DFT results

Crystal & Symmetry & Case & Method & Remark & Result & measured \\
\hline
tetragonal HfGeO$_{4}$ (hafnium germanate) & I-4m2 & (100) surface, 5.8 Å thick layer & HSE06@PBE & - & computed minimum direct energy gap 4.219 eV & - \\
tetragonal ordered Sc$_{0.5}$In$_{0.5}$N & P4/mmm & (110) surface, 9.1 Å thick layer & DFT-PBE & doubtful: it includes the strain energy of another functional's geometry & surface energy σ 0.82 J/m² & - \\
tetragonal zirconia & - & neutral zirconium vacancy defect ($\mathrm{v_{Zr}}$), 24-atom host supercell, Zr-rich regime & DFT-PBEsol & - & formation energy 16.53 eV & - \\
SnCrTe$_{3}$ & - & 2D sheet & DFT-PBE & doubtful: it includes the strain energy of another functional's geometry & formation energy from the elements -0.12 eV atom⁻¹ & - \\
orthorhombic HfO$_{2}$ (hafnium oxide) & Pbca & - & DFT-PBEsol & - & formation energy from the elements -3.66 eV atom⁻¹ & HfO2 (phase not stated): formation enthalpy -266 kcal/mol, or -3.84 eV/atom (298 K) \\
CdZnSeTe & P3m1 & (11-20) surface, 8.5 Å film & HSEsol & - & ionization potential 6.03 eV & - \\
InGaNAs & R3m & - & DFT-PBE & - & density of states within about 0.2 eV of the Fermi energy 0.298 states/eV per atom & - \\
monoclinic Sn$_{3}$S$_{2}$Se$_{4}$ & Cm & 2D sheet, layer count 2 & DFT-PBEsol & doubtful & m$_{e}$* 0.32 m_e & - \\